compound & symmetry & functional & total energy with respect to the P42/mmc-ordered phase [meV per atom] \\
\hline
CuInSn intermetallic & P4/nmm & PET-OMAD-S (machine-learned potential) & 2.309 \\